Q: What does r²SCAN give for a copper interstitial defect in monoclinic hafnium oxide (space group P2_1/c, No. 14) (spin magnetic moments of 1 and 0 μB in charge states 0 and -1, respectively) (remark: one charge is never the lowest (negative U))?
A: The ΔQ (0/-1) is 2.59 amu^½ Å and the ΔR_max between charge states 0 and -1 is 0.16 angstrom.

Q: What does r²SCAN give for a vacancy of O next to a vacancy of Si in alpha-quartz SiO2 (space group P3221) (net spin 0 μB at charge 0 and 1 μB at charge -1, in a metastable form at charge -1)?
A: The ΔQ (0/-1) is 8.31 amu^½ Å and the ΔR_max between charge states 0 and -1 is 0.98 angstrom.